DFT results

Ge₂P₂Te (P-3m1), free-standing 2D crystal, 2-layer slab | PBE+D3(BJ) | DOS near EF (about ±0.2 eV) 0.404 states/eV per atom
Ni-Cu compound NiCu, (101)-oriented film, film thickness ~8 Å, {111}-oriented with respect to the parent cubic axes, Ag in place of the outermost Cu | RPBE (remark: doubtful) | DOS near EF (about ±0.2 eV) 1.194 states/eV per atom